{"formula": "silver", "sg": "Cmcm, orthorhombic", "xc": "PBE+rVV10L", "remark": "doubtful: it includes the strain energy of another functional's geometry", "total energy with respect to the face-centered cubic phase [meV atom⁻¹]": 106.9}